## C$_{14}$H$_8$N$_2$O$_6$U (P$\bar{1}$)
r2SCAN+rVV10 and r2SCAN results
Fröhlich coupling constant α for holes: 4.05
average LO phonon energy: 55 meV

## BaTe$_2$O$_6$ (Cmcm), holes
HSE06 with spin–orbit coupling results
Seebeck coefficient at 600 K and a carrier concentration of 1e+18 cm⁻³: 746 uV/K
Seebeck coefficient at 600 K and a carrier concentration of 1e+19 cm⁻³: 548 uV/K
Seebeck coefficient at 600 K and a carrier concentration of 1e+20 cm⁻³: 351 uV/K
Seebeck coefficient at 600 K and a carrier concentration of 1e+21 cm⁻³: 165 uV/K

## RbSmTe$_2$ (R$\bar{3}$m)
r2SCAN and r2SCAN+rVV10 results
maximum polar-mode LO frequency ω$_{LO}$: 162 cm⁻¹

## K$_2$SrV$_4$O$_{12}$ (P4/nbm)
HSE06 results
ε$_{inf}$: 2.96
index of refraction: 1.72
birefringence Δn: 0.072
below-bandgap Fresnel reflectance: 0.070
electronic polarizability: 29.9 Å³ per formula unit

## MgGaF$_6$ (Fm$\bar{3}$m)
r²SCAN results
one-dimensional r.m.s. amplitude of vibration of magnesium atoms at 298 K: 0.090 angstrom
one-dimensional r.m.s. amplitude of vibration of gallium atoms at 298 K: 0.085 angstrom
one-dimensional r.m.s. amplitude of vibration of fluorine atoms at 298 K: 0.158 angstrom

## SrNbO$_2$N (Ima2), electron carriers
r2SCAN with spin–orbit coupling results
highest power factor normalised by the relaxation time at 300 K with a Seebeck coefficient of magnitude no less than 100 microvolts per K: 3.3 ×10¹⁰ W/(m K² s)

## AlN (R3m), holes
HSE06 with spin–orbit coupling results
Seebeck coefficient at 600 K and a carrier concentration of 1e+18 cm⁻³: 753 uV/K
Seebeck coefficient at 600 K and a carrier concentration of 1e+19 cm⁻³: 556 uV/K
Seebeck coefficient at 600 K and a carrier concentration of 1e+20 cm⁻³: 361 uV/K
Seebeck coefficient at 600 K and a carrier concentration of 1e+21 cm⁻³: 186 uV/K

## YSc3O6 (P21/m)
r²SCAN results
frequency of the most intense IR-active phonon: 294 cm⁻¹
intensity of the strongest IR band: 2357 km/mol
total integrated IR intensity: 10490 km/mol
maximum polar-mode LO frequency ω$_{LO}$: 718 cm⁻¹

## La₃MnAlSe₇ (P6₃, No. 173)
r2SCAN+rVV10 results
r.m.s. amplitude of thermal vibration of La along the c-axis at T = 298 K: 0.107 angstrom
square root of the mean-square displacement (MSD) of La along an axis normal to c at 298 K: 0.094 angstrom
r.m.s. amplitude of thermal vibration of Mn along the c-axis at T = 298 K: 0.107 angstrom
square root of the mean-square displacement (MSD) of Mn along an axis normal to c at 298 K: 0.109 angstrom
r.m.s. amplitude of thermal vibration of Al along the c-axis at T = 298 K: 0.087 angstrom
square root of the mean-square displacement (MSD) of Al along an axis normal to c at 298 K: 0.102 angstrom

## Bi$_4$SnSe$_7$ (P$\bar{3}$m1), 300 K
r2SCAN+rVV10 results
third-order force as a percentage of the second-order force for classical thermal displacements: 21
percent 4-phonon contribution to τ⁻¹ of heat-carrying phonons: 7
tunnelling contribution as a percentage of thermal conductivity: 17

## Ca2Ag3TaO6 (C2/m), at 600 K
r²SCAN results
third-order force as a percentage of the second-order force for classical thermal displacements: 27
percent 4-phonon contribution to τ⁻¹ of heat-carrying phonons: 29
tunnelling contribution as a percentage of thermal conductivity: 12

## alpha-NaAlO$_2$, 600 K
r²SCAN results
median phonon group velocity (heat-carrying modes, κ$_{max}$ direction): 3.4 km s⁻¹
median lifetime of phonons carrying heat along the best-conducting direction: 0.98 ps

## anorpiment (As2S3) (P-1)
r2SCAN and r2SCAN+rVV10 results
maximum polar-mode LO frequency ω$_{LO}$: 392 cm⁻¹

## TbAsO$_4$ (I4$_1$/amd), 600 K
r²SCAN results
phonon thermal conductivity: 5.4 W/m-K
lattice thermal conductivity without isotope scattering: 5.4 W/m-K
lattice thermal conductivity κ$_L$ for 100 nm grains: 4.1 W/m-K
thermal diffusivity due to phonons: 1.9 mm²/s
isochoric heat capacity Cv: 2.84 MJ/(m³ K)
anharmonic phonon linewidth as a percentage of phonon frequency (weighted by heat capacity): 2.9

## Pb$_2$OF$_2$ (P4$_2$/nmc)
r²SCAN results
electron Fröhlich coupling constant: 2.87
stabilisation energy of the electron polaron: 117 meV
polaron mass for electrons: 0.97 mₑ
average LO phonon energy: 39 meV

## AuOCl (R-3), at 600 K
r²SCAN results
phonon frequency at which cumulative κ$_{lat}$ reaches 50% of the total: 28 cm⁻¹
phonon frequency at which cumulative κ$_{lat}$ reaches 90% of the total: 73 cm⁻¹

## Pr(HCO2)3 (R3m)
r²SCAN results
C$_{11}$: 130 GPa
C$_{12}$: 67.5 GPa
C$_{13}$: 52.4 GPa
C$_{33}$: 125 GPa
C$_{44}$: 31.4 GPa
C$_{14}$: -9.7 GPa

## LaCuSe$_2$ (P2$_1$/c)
r2SCAN+rVV10 results
one-dimensional r.m.s. amplitude of vibration of lanthanum atoms at 298 K: 0.110 angstrom
one-dimensional r.m.s. amplitude of vibration of copper atoms at 298 K: 0.140 angstrom
one-dimensional r.m.s. amplitude of vibration of selenium atoms at 298 K: 0.111 angstrom

## BaZnTiSe$_4$ (P4/nbm)
r2SCAN+rVV10 results
upper limit of the phonon spectrum: 365 cm⁻¹
highest zone-centre LO frequency: 365 cm⁻¹
mean vibrational frequency: 150 cm⁻¹
θ$_D$ (from mean phonon frequency): 288 K
maximum phonon gap: 100 cm⁻¹
energy of zero-point lattice vibrations: 27.9 meV/atom

## Zr$_9$V$_4$S (Cmcm)
r²SCAN results
upper limit of the phonon spectrum: 312 cm⁻¹
mean vibrational frequency: 150 cm⁻¹
θ$_D$ (from mean phonon frequency): 289 K
maximum phonon gap: 59 cm⁻¹
energy of zero-point lattice vibrations: 28.0 meV/atom
specific heat at constant volume at 298 K: 0.315 J/g·K

## CuAlGeS$_4$ (I$\bar{4}$), 300 K
r²SCAN results
third-order force as a percentage of the second-order force for classical thermal displacements: 18
percent 4-phonon contribution to τ⁻¹ of heat-carrying phonons: 11
tunnelling contribution as a percentage of thermal conductivity: 1

## Bi$_2$O$_2$(SO$_4$) (C2/c), 300 K
r²SCAN results
phonon thermal conductivity: 1.3 W/m-K
lattice thermal conductivity without isotope scattering: 1.3 W/m-K
lattice thermal conductivity κ$_L$ for 100 nm grains: 1.2 W/m-K
thermal diffusivity due to phonons: 0.55 mm²/s
isochoric heat capacity Cv: 2.33 MJ/(m³ K)
anharmonic phonon linewidth as a percentage of phonon frequency (weighted by heat capacity): 6.9

## Ho2Se3 (Fddd), at 600 K
r2SCAN+rVV10 results
lattice thermal conductivity κ$_L$ in the a direction: 1.5 W/m-K
lattice thermal conductivity along [010]: 1.4 W/m-K
phonon thermal conductivity parallel to c: 1.4 W/m-K

## In3Se2 (R-3m)
r²SCAN results
superconducting energy gap: 0.086 meV
London length λ$_L$: 66 nm
SC coherence length (ξ): 1300 nm
γ (with electron-phonon mass enhancement): 4.0 mJ/(K² mol of formula units)
N_↑(E$_F$) + N_↓(E$_F$): 0.23 per eV per atom
unscreened plasma frequency: 3.6 eV

## La$_2$ZrS$_5$ (Pnma)
r²SCAN results
mean on-site interatomic force constant (IFC) for La: 119 N/m
mean on-site interatomic force constant (IFC) for Zr: 174 N/m
mean on-site interatomic force constant (IFC) for S: 109 N/m

## ZnInGaTeS$_3$ (P1), electron carriers
r2SCAN with spin–orbit coupling results
peak relaxation-time-normalized power factor at 300 K: 2.3 ×10¹⁰ W/(m K² s)
peak relaxation-time-normalized power factor at 600 K: 9.1 ×10¹⁰ W/(m K² s)
peak relaxation-time-normalized power factor at 900 K: 20 ×10¹⁰ W/(m K² s)

## Zr$_3$Zn$_3$N (Fd$\bar{3}$m)
r²SCAN results
one-dimensional r.m.s. amplitude of vibration of zirconium atoms at 298 K: 0.066 angstrom
one-dimensional r.m.s. amplitude of vibration of zinc atoms at 298 K: 0.079 angstrom
one-dimensional r.m.s. amplitude of vibration of nitrogen atoms at 298 K: 0.069 angstrom

## Ba$_5$Ir$_2$O$_9$ (P321)
r²SCAN results
specific heat at constant volume at 298 K: 0.277 J/g·K

## Rb$_3$(B$_{12}$H$_{12}$)Cl (R$\bar{3}$m), electron carriers
HSE06 with spin–orbit coupling results
Seebeck coefficient at 300 K and a carrier concentration of 1e+18 cm⁻³: -388 uV/K
Seebeck coefficient at 300 K and a carrier concentration of 1e+19 cm⁻³: -199 uV/K
Seebeck coefficient at 300 K and a carrier concentration of 1e+20 cm⁻³: -62 uV/K

## GdAgSe$_2$ (I4$_1$md)
HSE06 results
ε$_{inf}$: 7.66
index of refraction: 2.77
birefringence Δn: 0.142
below-bandgap Fresnel reflectance: 0.220
electronic polarizability: 16.2 Å³ per formula unit

## C6H4ClN3O4 (P21)
r2SCAN+rVV10 results
total-energy difference E(nonpolar reference) − E(polar): 261 meV/atom

## Ba$_7$In$_2$Se$_6$F$_8$ (C2/m), electron carriers
HSE06 with spin–orbit coupling results
Seebeck coefficient at 300 K and a carrier concentration of 1e+18 cm⁻³: -425 uV/K
Seebeck coefficient at 300 K and a carrier concentration of 1e+19 cm⁻³: -235 uV/K
Seebeck coefficient at 300 K and a carrier concentration of 1e+20 cm⁻³: -81 uV/K